First-principles data

1. CH3CNCH3* on Al/Cu-terminated θ-CuAl2(101): rev-vdW-DF2 minimum adsorbate–surface C–Al distance 2.06 Å, minimum adsorbate–surface C–Cu distance 2.26 Å, minimum adsorbate–surface N–Al distance 1.93 Å, intramolecular C–C bond length of the adsorbed species 1.50 Å, d_max(C-N) within the adsorbate 1.47 Å
2. CH2C(CH2)NH on Al/Cu-terminated η2-CuAl(001) (axis setting b < c < a): rev-vdW-DF2 minimum adsorbate–surface C–Al distance 2.07 Å, minimum adsorbate–surface N–Al distance 1.96 Å, carbon–hydrogen bond length in the adsorbate 1.10 Å, longest intra-adsorbate C-C bond length 1.45 Å, carbon–nitrogen bond length in the adsorbate 1.36 Å, nitrogen–hydrogen bond length in the adsorbate 1.03 Å
3. CH3N(CH3)CH2CH on Al-terminated NiAl(100): rev-vdW-DF2 minimum adsorbate–surface C–Al distance 2.03 Å, minimum adsorbate–surface N–Al distance 2.13 Å, intramolecular C–C bond length of the adsorbed species 1.52 Å, d_max(C-N) within the adsorbate 1.53 Å